Formula & Symmetry & Case & Theory & Remark & Substitution energy E$_{sub}$ [eV] \\
\hline
Ru$_3$CoAl$_4$ & P4/mmm, No. 123 & cobalt-site platinum, sublattice concentration 1/4 & DFT (PBEsol) & - & -1.15 \\
Ti$_2$Si$_3$Nb$_2$C$_7$ & Cm, No. 8 & niobium-site molybdenum (site 2 of 2), sublattice concentration 1/6 & hybrid DFT (HSE06) & doubtful: it includes the strain energy of another functional's geometry & 1.18 \\
Pb2TiNbO6 & P4/mmm & Sn substituting for Pb, 1 in 8 & PET-OMat-S (machine-learned potential) & - & 0.29 \\
Ti$_3$NbAl$_2$C$_2$ & P3m1, No. 156 & niobium-site hafnium, sublattice concentration 1/4 & PET-MAD-S 1.6 (machine-learned potential) & - & -0.14 \\
IrP$_2$ & P2$_1$/c, No. 14 & iridium-site iron, sublattice concentration 1/12 & vdW-DF-cx & doubtful: it includes the strain energy of another functional's geometry & 1.02 \\
Rh$_2$Ni$_2$AsP & P4mm, No. 99 & arsenic-site cobalt, sublattice concentration 1/4 & MS1 & doubtful: it includes the strain energy of another functional's geometry & 2.42 \\
CaGe$_2$O$_5$ & P$\bar{1}$, No. 2 & germanium-site arsenic (site 3 of 3), sublattice concentration 1/8 & DFT (PBEsol) & - & 2.78 \\
AgGa2Se4 & P-42m & Cd substituting for Ag, 1 in 4 & optB88-vdW & doubtful: it includes the strain energy of another functional's geometry & -1.17 \\